CdNbVO6 (Amm2) by SG4 → elastic Debye temperature θD 239.9 K
Ta4Nb3 (R-3m, No. 166), (0001) face, t_film = 6.6 Å by r2SCAN+SOC → electronic DOS in a window of about ±0.2 eV centered on the Fermi energy 1.019 states/eV per atom
TiTaMo2Co12 (P-6m2, No. 187), neutral tantalum antisite on the molybdenum site, 48 atoms per supercell by r²SCAN → mean outward NN displacement Δr around the defect 0.027 Å, maximum change in position of a host atom 0.030 Å
Ruddlesden–Popper Sr3Ti2O7 (I4/mmm), Ga substituting for Ti, 1 in 8 by GGA-PBEsol (remark: doubtful: the moment doesn't fit the electron count, so bands are partly filled on this k-mesh) → total spin moment per cell 0.764 μ_B, maximum local spin moment 0.073 μ_B
Ta2Nb2MoSe10 (R3m, No. 160), neutral tantalum-site vacancy (site 2 of 2), 45 atoms per supercell by r2SCAN+D3(BJ) → electronic DOS in a window of about ±0.4 eV centered on the Fermi energy 0.541 states/eV per atom
Co2Pd (I4/mmm, No. 139), copper-for-palladium substitution, 11.1% Cu doping by GGA-PBEsol → a-axis lattice constant 2.591 Å, c lattice constant 10.54 Å, average distance from the dopant site to its 12 nearest neighbors 2.598 Å, volumetric strain based on volume per atom -1.047 %
WCo4NiSi9 (R3m, No. 160) by AM05 → electronic DOS in a window of about ±0.4 eV centered on the Fermi energy 0.322 states/eV per atom
CaOCl (C2/m), sheet, 1 layer by HSE06+D3 → average nearest-neighbor distance ⟨dNN⟩ 2.197 Å, vertical height h between the lowest and highest atoms 5.773 Å, a-axis lattice constant 4.336 Å, lattice constant b 6.248 Å
antifluorite Mg2Ge, bismuth-for-magnesium substitution, site fraction 1/32 by BLYP (remark: doubtful: it includes the strain energy of another functional's geometry) → substitutional energy 2.24 eV
Rh3Cu4 (I4/mmm) by r2SCAN+SOC → cell volume per atom 12.5 A^3/atom
Zr2TiSnO8 (Pmma, No. 51) by HSE (remark: doubtful: the cell and its end members may not have kept one structure) → mixing energy relative to ZrTiO4 and ZrSnO4 in the Pmma structure -2.023 meV/atom
KMgTlSiTe4 (I222) by HSE → calculated largest spacing between adjacent energy levels near the Fermi level 2.368 eV, calculated E_gap (HOMO-LUMO) 2.368 eV
NiAgCu4Al2 (R3m), (11-20) surface, 4.1 Å film by r2SCAN+rVV10 (remark: doubtful: it includes the strain energy of another functional's geometry) → E_surf 1.66 J m⁻²
BaMn2Bi2 (I4/mmm, No. 139), (101) face, t_film = 8.6 Å by GGA-PBEsol (remark: not the ground state) → E_surf 0.64 J m⁻²
Ti2VIr3 (P4/mmm, No. 123) by GGA-PBEsol → elastic stiffness c33 393.7 GPa, elastic stiffness c44 89.11 GPa, Poisson's ratio from the Hill-averaged bulk and shear moduli 0.343, longitudinal sound velocity vl (polycrystalline) 5.256 km/s, S-wave velocity of the polycrystalline material 2.567 km/s, elastic Debye temperature θD 354.3 K
Ti4Pt3NiGe4 (Amm2, No. 38), neutral germanium-site vacancy (next to 1 Ni, 3 Pt and 6 Ti), 24 atoms per supercell by AM05 → calculated E_gap (HOMO-LUMO) 0.000 eV
ordered Hf0.75Ti0.25S2 (R-3m, No. 166) by r2SCAN+SOC (remark: doubtful: it includes the strain energy of another functional's geometry) → ΔEf -1.73 eV atom⁻¹
MgTi4InN2 (P-6m2, No. 187) by SevenNet-0 (machine-learned potential) → lowest zone-centre optic mode frequency (negative when imaginary) 56.89 cm^-1
Ca2ZnNSb (P21/m) by HSE → cell volume per atom 22.0 A^3/atom
NiAl3 (Pnma), As substituting for Al (3-fold site), 1 in 24 by optB88-vdW → electronic DOS in a window of about ±0.4 eV centered on the Fermi energy 0.289 states/eV per atom
AlB2-type NbB2 (P6/mmm, No. 191), bromine-for-boron substitution, 12.5% Br doping by PBEsol+DMFT → maximum long-time d-shell magnetic moment in the paramagnetic phase 0.106 μ_B, max. instantaneous d moment 1.700 μ_B
Cu3As2O8 (P-1, No. 2), bismuth-for-arsenic substitution, site fraction 1/4 by r²SCAN (remark: not the ground state) → calculated largest spacing between adjacent energy levels near the Fermi level 1.363 eV, calculated E_gap (HOMO-LUMO) 0.596 eV
HfCoSi (P4/nmm, No. 129) by WC → electronic DOS in a window of about ±0.4 eV centered on the Fermi energy 0.669 states/eV per atom
KTaO3 (Pm-3m), Ag substituting for Ta, 12.5% Ag by WC (remark: doubtful) → total spin moment per cell 0.385 μ_B, maximum local spin moment 0.136 μ_B